[transition-state theory on r²SCAN+rVV10] Cl-terminated Si(100)-(2×1), one Cl per dimer atom, etch step Cl2(g) → Cl (held as an anion, near the surface but with no covalent bond to it) + Cl (on the site's own Si and its neighbour Si), with the surface's Si-Si parted (the first reaction of Cl2 near the Si-Si back bond of (*Si)2(*SiCl)SiCl), 1.18 nm² surface cell (remark: this method missed its lab check on barriers; another bond may react more easily): log10 of the rate of passing over the activation barrier in s⁻¹ per available site, gas reactant at 1 Torr, 25 °C = -6.1, log10 of the rate of passing over the activation barrier in s⁻¹ per available site, gas reactant at 1 Torr, 250 °C = -2.4, log10 of the rate of passing over the activation barrier in s⁻¹ per available site, gas reactant at 1 Torr, 600 °C = -0.4, log10 of the surface reaction rate constant in s⁻¹ at 25 °C, from the adsorbed state = 0.8, log10 of the surface reaction rate constant in s⁻¹ at 250 °C, from the adsorbed state = 5.4
[transition-state theory on r²SCAN+rVV10] silylated alpha-cristobalite SiO2 (101) surface, 2.4 O-SiMe3 and 2.4 OH per square nanometer, etch step (*O)Si(CH3)3 + HF(g) → (*O)SiF(CH3)2 + CH4(g) (HF replacing CH3), 1.63 nm² surface cell (remark: this method missed its lab check on barriers): log10 of the rate of passing over the activation barrier in s⁻¹ per available site, gas reactant at 1 Torr, 25 °C = -17.3, log10 of the rate of passing over the activation barrier in s⁻¹ per available site, gas reactant at 1 Torr, 250 °C = -8.9, log10 of the rate of passing over the activation barrier in s⁻¹ per available site, gas reactant at 1 Torr, 600 °C = -4.3, log10 of the surface reaction rate constant in s⁻¹ at 25 °C, from the adsorbed state = -14.0, log10 of the surface reaction rate constant in s⁻¹ at 250 °C, from the adsorbed state = -2.9, log10 of the surface reaction rate constant in s⁻¹ at 600 °C, from the adsorbed state = 3.0